First-principles data

compound  symmetry  case  theory  remark  result
gaseous 2-C5F8  -  name: octafluoro-2-pentyne  binary-encounter-Bethe (BEB) theory on Hartree-Fock orbitals with an ωB97M-V threshold  not checked against measurements  Maxwell-averaged electron ionisation rate coefficient ⟨σv⟩ at Te = 2 eV 5.3e-17 m³/s; Maxwell-averaged electron ionisation rate coefficient ⟨σv⟩ at Te = 3 eV 6.4e-16 m³/s; Maxwell-averaged electron ionisation rate coefficient ⟨σv⟩ at Te = 5 eV 6.4e-15 m³/s; Maxwell-averaged electron ionisation rate coefficient ⟨σv⟩ at Te = 10 eV 5.1e-14 m³/s
F_O point defect in R3c LiNbO3, located at the 180° domain wall with wall plane (11-20)  -  Y wall, defect charge +1, fractional position (0.875, 0.25, 0.625) in the non-polar parent's rhombohedral cell, areal density one defect per 82 Å²  r2SCAN on r2SCAN+rVV10 geometries  not checked against measurements  barrier to domain-wall motion in the defect-free reference, same wall area 0.214 eV
3R-MoS2  R3m  Cr_Mo defect  DD-RSH-CAM  a charge may not be stable; this method missed its lab check  lowest stable charge state -2 e
bare RuAl(110) surface  -  C atom (bonded to 2 O and C, and to Ru of the surface) of intact adsorbed CF3COOH, areal coverage of 1.00 per square nanometer  r2SCAN+rVV10  -  min. C-O bond distance 1.36 angstrom; largest bonded C–O distance 1.43 angstrom; C–C bond length 1.52 angstrom; d(C–Ru_surf) 2.05 angstrom; vertical offset Δz from the highest non-H atom of the pre-adsorption surface 2.0 angstrom
cassiterite (SnO2)  -  Sb_Sn-Va_O complex, charge +1, atom: Sn with 5 O at 2.00 to 2.07 Å, 2.2 Å from the defect  HSE06 ΔSCF on r2SCAN geometries  such values missed their lab check, which had only other elements  binding-energy shift of the Sn 3d photoemission peak from its position in the defect-free material 0.57 eV
RuCl⁻ formation through loss of neutral CO in DEA to gaseous RuCl(CO)  -  -  B2GP-PLYP-D3(BJ)//ωB97X-D3(BJ)  not checked against measurements; a ground state's spin is unsure  0 K thermochemical threshold energy 0.56 eV
bare Cu(111)  -  reaction HfCp2Cl2 → Hf(C5H5)2Cl* + Cl* (HfCp2Cl2 = dichlorobis(cyclopentadienyl)hafnium) at a full inhibitor layer of acetic acid (bound by AcOH → C2H3O2* + ½ H2; 6.7 per nm²), less one molecule per cell,, 1.48 nm² cell  rev-vdW-DF2//r2SCAN+rVV10  not checked against measurements; the inhibitors move aside, over an unknown barrier  ΔETS (vs. separated reactants) 1.25 eV; Ea from the adsorbed state 1.71 eV; ΔE‡ shift of the TS level by the inhibitor (inhibited − uninhibited, best site on each) 1.48 eV
the reaction CH3CCHC(CH)O* → CH3CCHC(C)O* + H* on Mo(321)  -  -  harmonic transition-state theory on rev-vdW-DF2  this method missed its lab check on barriers  log10 of the forward rate coefficient in s⁻¹ at 200 °C 10.6; log10 of the forward rate coefficient in s⁻¹ at 300 °C 11.1; log10 of the forward rate coefficient in s⁻¹ at 400 °C 11.4; log10 kb (s⁻¹ per site, unit coverages) at 300 °C 4.8
Ir  Fm-3m  (111) intrinsic stacking fault, short supercell  PBEsol on r2SCAN geometries  the same calculation in r2SCAN missed its lab check on alloys  fault energy per unit area 405 mJ/m²
SrAg5  P6/mmm  -  PBEsol  not checked against measurements  Sharvin conductance per unit area through the (0001) plane 0.754 ×10¹⁵ S/m²; Sharvin conductance per unit area through the (10-10) plane 0.537 ×10¹⁵ S/m²; Sharvin conductance per unit area through the (11-20) plane 0.554 ×10¹⁵ S/m²; Sharvin conductance per unit area through the (10-11) plane 0.709 ×10¹⁵ S/m²; ballistic conductance per area, mean over all planes 0.640 ×10¹⁵ S/m²
CH2NH(ads) → CH2N(ads) + H(ads) on the Pt(111) surface  -  -  rev-vdW-DF2  this method missed its lab check  activation barrier relative to the adsorbed reactant 1.29 eV; apparent activation energy relative to the gas-phase reactant -0.27 eV
dimerized Ge(100)-(2×1) with one terminal Ge-H bond per dimer atom  -  etch step (*Ge)2(*GeH)GeF + HF(g) + NH3(g) → (*Ge)(*GeH)GeF2 + *GeH + NH3(g) (HF breaking the Ge-Ge back bond, with NH3 as the proton's relay), computational cell spanning 1.28 nm² in the surface plane  r2SCAN+rVV10  the saddle covers only a later part of the step  zero-point contribution to the activation barrier measured from the adsorbed reactant -0.12 eV; ΔZPE (separated reactants → TS) 0.03 eV